Simulation summary

crystal  space group  method  result
Sr3Au4Ga2  C2/m  r²SCAN  resistivity × MFP, worst axis 34.9 ×10⁻¹⁶ Ω m²
Hf2IrPd  C2/m  r²SCAN  unscreened Drude ħω_p 3.58 eV; lowest bare plasma energy over all polarisations 3.24 eV; energy of the lowest plasmon mode 13.25 eV; total solar absorptance of an opaque surface 45 %; T_vis of a 10 nm film 26 %; spectral width of the hyperbolic regime 0.00 eV
Zr5TaSi4  P4/m  r²SCAN  enthalpy of formation -0.9 eV per atom
La4ZnGaN  Cmcm  r²SCAN  bulk modulus B_0 57 GPa
Sc2Zn3Al  P6_3/mmc  r²SCAN  resistivity × MFP, worst axis 17.9 ×10⁻¹⁶ Ω m²; spin polarization of the current 0.0 %
Ca4BiAsO  I4mm  r²SCAN  G-modulus 37.4 GPa; E-modulus 90.2 GPa; Poisson's ratio σ 0.21; ρ 4.39 g/cc; bulk modulus 50.8 GPa; universal anisotropy index (5G_V/G_R + K_V/K_R − 6) 0.09
LaNi4Pt  Cmmm  r²SCAN  stiffness matrix element C44 59.3 GPa; stiffness matrix element C55 77.0 GPa; stiffness matrix element C66 65.5 GPa
SrMg2Zn2In2  R-3m  r²SCAN  nearest-neighbour bond length d(Zn–In) 2.67 Å; nearest-neighbour bond length d(Mg–Zn) 3.01 Å; nearest-neighbour bond length d(Sr–In) 3.53 Å